Calculated properties

compound	space group	case	method	result
Ga3BN3P	Cm, #8	at 6 GPa	r²SCAN	distance from phosphorus to the furthest atom in its first coordination sphere 1.920 Å; relative change in volume ΔV/V0 -3.552 %
BaSi7P10	P1, #1	+1.6% equibiaxial strain in (001)	HSE	distance from phosphorus to the furthest atom in its first coordination sphere 2.323 Å; ε⊥ (normal to the (001) plane) -0.741 %
Ba8Sn3GeP8	P1	-	r²SCAN	distance from phosphorus to the furthest atom in its first coordination sphere 2.489 Å
AgPSe	Pnma, #62	-1.6% equibiaxial strain in (001)	r²SCAN	distance from phosphorus to the furthest atom in its first coordination sphere 2.398 Å; ε⊥ (normal to the (001) plane) 1.762 %